DFT results

formula & symmetry & theory & result \\
\hline
La2CuGa7 & P4mm & DFT (r2SCAN) & orbital-resolved DOS at E$_{F}$ for La 5d (eV⁻¹ per La atom) 0.29; orbital-resolved DOS at E$_{F}$ for La 4f (eV⁻¹ per La atom) 0.097; orbital-resolved DOS at E$_{F}$ for Cu 3d (eV⁻¹ per Cu atom) 0.088; orbital-resolved DOS at E$_{F}$ for Ga 4s (eV⁻¹ per Ga atom) 0.041; orbital-resolved DOS at E$_{F}$ for Ga 4p (eV⁻¹ per Ga atom) 0.16 \\
GaRhNi$_{2}$Sc$_{4}$ & R$\bar{3}$m, No. 166 & DFT (r2SCAN) & orbital-resolved DOS at E$_{F}$ for Sc 3d (eV⁻¹ per Sc atom) 0.33; orbital-resolved DOS at E$_{F}$ for Ni 3d (eV⁻¹ per Ni atom) 0.42; orbital-resolved DOS at E$_{F}$ for Rh 4d (eV⁻¹ per Rh atom) 0.20; orbital-resolved DOS at E$_{F}$ for Ga 4s (eV⁻¹ per Ga atom) 0.011; orbital-resolved DOS at E$_{F}$ for Ga 4p (eV⁻¹ per Ga atom) 0.39 \\